Simulation summary

Compound  Case  Theory  Remark  Step interaction parameter A (E_int/L = A/w² for step length L and terrace width w) [meV Å]
MoSi2  step along [1-10] on the (110) surface, C11b structure, unreconstructed, one layer high  RPBE on rescaled PBEsol geometries  not checked against measurements; not converged with the slab's thickness or the k-mesh; fitted to a few narrow terraces  -719